DFT results

## third transition state of the Ga-N bond rupture mechanism in the wet etching of GaN by aqueous HF2⁻ (cluster model Ga(OH)F(H2O)-NHGa(OH)2(H2O)), 3 further explicit waters, etchant at 1 mol/L, a path on which the metal first binds the new group; at this point: Ga-N breaks and H transfer
ωB97M-V/SMD//B3LYP-D4 results
Ga-N Wiberg bond order (bond to the leaving group): 0.12
intrinsic atomic orbital charge on the central Ga: 1.40 e
intrinsic atomic orbital charge on the leaving N: -0.99 e